Computed values

crystal & space group & system & theory & remark & electron work function [eV] \\
\hline
NbAuAl(11-20) surface & P-6m2 & d$_{slab}$ = 6.6 Å & r²SCAN+D3(BJ)+SOC & doubtful: the smearing may have much effect on the result & 4.70 \\